Simulation summary

At the DFT (LDA) level, the (100) face of TlSe-type TlS (slab thickness = 7.7 Å) (remark: doubtful: it includes the strain energy of another functional's geometry) shows a specific surface energy of 0.3 J/m².

At the SevenNet-0 (machine-learned potential) level, the (010) surface of Fe2Zr3Si4 [C2/m] (7.8 Å film) shows a specific surface energy of 2.0 J/m².

According to PET-OMAD-S (machine-learned potential), the (110) face of HfAgCuIn [F$\bar{4}$3m, no. 216] (slab thickness = 13.8 Å) (remark: doubtful: the cells may differ in a second way, such as a distortion that only some of them made, so their differences needn't come from the stated change) has a specific surface energy of 1.2 J/m².

At the PBEsol+D3 level, the (110) face of Ga$_{3}$N$_{2}$P [Cmc2$_{1}$, no. 36] (slab thickness = 10.2 Å) (remark: doubtful: it includes the strain energy of another functional's geometry) shows a specific surface energy of 1.4 J/m².